Q: What does PBEsol give for Co diffusion along the coincidence interface of Cu(111) with Ta-terminated trigonal Ta2N(0001) (13:9 surface unit cells, twist angle 13.9°, in-plane strain in Ta2N of -1.2% and -1.2%) (remark: the same calculation in r2SCAN missed its lab check; an idealized interface)?
A: The Co_Cu–V_Cu pair migration barrier along [-101] is 1.43 eV and the Co_Cu–V_Cu pair migration barrier along [1-21] is 1.43 eV.